First-principles data

Crystal & Symmetry & System & Method & Remark & Result \\
\hline
La3Cu3BiSb3 & C2 & (111) surface & r2SCAN meta-GGA & may be polar & E$_{surf}$ 1.0 J m-2 \\
SrTi$_{2}$O$_{5}$ & No. 65 & - & r2SCAN meta-GGA & without LO-TO splitting & top zone-centre optical mode 679 cm^-1 \\
RbMnHfF7 & Cmcm & (110) surface & r2SCAN+U & - & E$_{surf}$ 0.4 J m-2 \\
Ga$_{4}$OSe$_{4}$ & No. 164 & - & r2SCAN with the gap of HSE06, with independent particles & - & extinction coefficient k of the film at 248 nm 1.32; 248 nm refractive index (RI) of the film 2.97 \\
Pr5OsTl2 & Pbam & - & r2SCAN meta-GGA & - & formation energy from the elements -0.4 eV atom⁻¹ \\
Zn4Sn3TaN8 & Cm & wavelength: 633, thickness: 10 & r2SCAN meta-GGA & - & color coordinate a* 0.00; color coordinate b* -6; chroma 6; solar absorptance of a flat surface 79 %; T$_{vis}$ (daylight, 10 nm thick film) 86 %; bandwidth of hyperbolic dispersion 0.16 eV \\
GdYH$_{2}$O$_{2}$ & No. 26 & - & Boltzmann equation in r2SCAN & - & r2SCAN BTE coherent share of κ$_{lat}$ at 300 K 1.18 %; average phonon linewidth-to-frequency ratio at 300 K from the Boltzmann transport equation with r2SCAN 1.61 % \\
(103) RuBe$_{3}$ surface & No. 14 & - & r2SCAN meta-GGA & - & E$_{surf}$ 2.8 J m-2 \\
HfPtGe & Pnma & - & r2SCAN meta-GGA & - & V/N 17 Å^3/atom \\
YInO3 & R-3 & - & HSE06+D3 & - & theoretical E$_{g}$ (direct) 5.12 eV; mass per unit volume 6.30 g/cm³; formation energy ΔE$_{cp}$ relative to the most competing phases 48 meV atom⁻¹ \\
K$_{2}$Li$_{2}$Ba$_{4}$Ag$_{4}$Po$_{3}$Te$_{9}$ & No. 1 & - & r2SCAN+rVV10 & - & formation energy from the elements -1.1 eV atom⁻¹ \\
DyCu2Si2 & I4/mmm & - & DFT (PBEsol) & - & ρ(300 K) for 8 nm × 8 nm wire 25.6 μΩ·cm \\